Calculated properties

[r2SCAN+rVV10] free-standing (100) slab of monoclinic (P21/c) HfO₂ with 6 cation layers, each surface carrying 1 added HCl per 27 Å² (remark: not checked against measurements): average cation–Cl bond length for surface Cl coordinated to 1 cation = 2.44 Å, mean net atomic charge from Bader analysis for surface chlorine bound to 1 cation = -0.66 e, ⟨M–O⟩ bond length of 2-coordinated surface O atoms = 1.94 Å, average Bader charge of 2-fold coordinated surface O = -1.19 e, ⟨M–O⟩ bond length of 4-coordinated surface O atoms = 2.20 Å, average Bader charge of 4-fold coordinated surface O = -1.37 e